HSE predicts that the hydrogen-nitrogen pair (H_i–N_O) in wurtzite zinc(II) oxide in P6_3mc (charge +1, spin 1/2, about Cs symmetry, nucleus: Zn with 3 O at 1.96 to 1.98 Å and 1 N at 1.98 Å, 1.98 Å from the atom with the most spin, mean of 2 alike) has a ⁶⁷Zn quadrupolar coupling constant C_Q of 4.92 MHz, an EFG asymmetry parameter η of 0.65, a ∫(ρ↑ − ρ↓) dV over the atom's Voronoi cell of 0.010 electrons, a local s-channel spin population (PAW-sphere projection) of -0.005 electrons, an atomic p spin population ρ_p (PAW sphere) of -0.005 electrons and an integrated d spin density inside the atomic PAW sphere of 0.019 electrons.